Simulation summary

| crystal | space group | case | method | remark | result | experimental value |
|---|---|---|---|---|---|---|
| In2AlSb3 | P3m1 | - | PET-OMat-S (machine-learned potential) | - | cell volume per atom 34 Å³ per atom | - |
| CsCl-type AgY (110) surface | - | 12.7 Å film | r2SCAN | - | avg. NN distance r_NN 3.058 Å; separation of the film's two opposite outermost atomic planes 10.24 Å; minimum atomic pair distance r_min 2.998 Å | - |
| fcc Cu | - | - | PBE | doubtful: the k-mesh, or the interpolation on it, may be too coarse | lattice parameter a 3.643 Å | a = 3.61 Å (fcc, 298 K) |
| PtFeCo6 | Fm-3m, no. 225 | - | PBEsol | - | cell volume per atom 11 Å³ per atom | - |
| ordered In0.5Ga0.5Se | P63mc, no. 186 | - | optB88-vdW | - | theoretical energy band gap 0.3 eV | - |
| CuSnO2 | P4/nmm | Li substituting for Cu, 25% Li | PBEsol | - | DOS near E_F (about ±0.4 eV) 0.314 states/eV per atom | - |
| CsCl-type CsAu | Pm-3m, no. 221 | - | HSE06@PBE | - | theoretical energy band gap 1.2 eV | optical gap 2.5 eV (strong excitonic absorption threshold, weaker absorption at lower energies, optical absorption) |
| MoP (11-20) surface | P-6m2, no. 187 | 6.4 Å film | revPBE | doubtful: it includes the strain energy of another functional's geometry | surface energy γ 2.3 J/m2 | - |
| Zn3SeTe2 | P3m1, no. 156 | neutral O(i) center, 36-atom cell, from the pure elements | PBE | doubtful: it includes the strain energy of another functional's geometry | formation enthalpy 0.2 eV | - |
| rhombohedral SbI3 | R-3, no. 148 | under -0.5% of biaxial strain in the (0001) plane | PBE+D3(BJ) | - | theoretical largest gap near E_F 2.030 eV; theoretical gap between the highest occupied and lowest unoccupied levels 2.030 eV | unstrained SbI3 (R-3): band gap 2.2 eV |
| wurtzite GaAs (10-10) surface | - | 17.5 Å film | LDA | - | electron affinity (EA) 4.4 eV | GaAs (cubic, F-43m): electron affinity 4.07 eV |
| Fe3Co (010) surface | Cmmm, no. 65 | 6.0 Å film | PBEsol | - | vacuum work function 4.1 eV | - |